DFT results

crystal; symmetry; system; expt.; method; remark; result
AuAgZn₂In₂; P3m1, #156; -; -; PBEsol; -; cell volume per atom 19.4 Å3/atom
RbMgAuTe2; Cmme; -; -; AM05; -; cell volume per atom 34.3 Å3/atom
Nb₆CuAsP; P6̄, #174; under biaxial strain of +1.2% in the (0001) plane; -; HSE06; -; cell volume per atom 16.5 Å3/atom
MnAu₂Ga; Fm3̄m, #225; -; -; r²SCAN; -; "D(E) averaged from about 0.2 eV below to about 0.2 eV above EF 0.367 states/eV per atom; avg. Fermi velocity vF 9.217 10⁵ m/s; spin polarisation of the electronic states near the Fermi level -23.57 %; elastic constant C11 117.5 GPa; elastic constant C12 120.0 GPa; elastic constant C44 35.95 GPa"
BeZnSeTe; I4̄m2, #119; -; -; GW (G₀W₀@PBEsol); -; calculated Eg 2.46 eV
NaCl-type ZnSe; -; under an applied pressure of 4 GPa; ZnSe (F-43m) at ambient pressure: band gap 2.67 eV (300 K, direct); PBEsol; -; calculated Eg 0.00 eV
B₅PAs₄; R3m, #160; -; -; r2SCAN-L; -; formation energy from the elements -0.13 eV atom⁻¹
TeBiCl; P3m1; -; -; PBEsol+D3; doubtful: it relaxed to a cell whose proportions differ from the given one's by over 8%; "GH 18.29 GPa; Young's modulus E in the Hill approximation 46.92 GPa; elastic constant C11 72.28 GPa; elastic constant C12 21.97 GPa; elastic constant C13 27.15 GPa"
VPtAl; P6₃/mmc, #194; FM spin arrangement; -; optPBE-vdW; doubtful; maximum local spin moment 0.344 μ_B
Ag₃AuIn₈; Ibam, #72; -; -; r²SCAN; -; "D(E) averaged from about 0.4 eV below to about 0.4 eV above EF 0.346 states/eV per atom; energy per atom referenced to the P422 atomic arrangement -1.303 meV atom⁻¹"
K₂Au₂ZrTe₄; C222, #21; -; -; r²SCAN; -; cell volume per atom 32.7 Å3/atom
ordered Cd₀.₂₅Zn₀.₇₅S₀.₅Se₀.₅; Cmm2, #35; -; -; PBEsol; -; B0 68 GPa
C₁₈H₄I₄N₄S₄; P1̄, #2; under an applied pressure of 6 GPa; -; r2SCAN+rVV10; doubtful; electron band mass 0.70 m0
Ce₂CuRuSi₂; P4̄m2, #115; ε_biax = +1.5% in the (001) plane, all other strains zero; -; r²SCAN; -; net magnetization 0.46 Bohr magnetons per atom
LaZnSn2; P21/m; -; -; PBEsol; -; formation energy from the elements -0.50 eV atom⁻¹
TaW5Cr; Fmm2; -; -; HSE06; -; calculated Eg 0.00 eV